## Gd4Co3Ga16 (space group P4/mmm)
r²SCAN results
net magnetization: 0.0 μB per atom

## BaPd(NO2)4·H2O (space group P21/c)
r²SCAN results
net magnetization: 0.0 μB per atom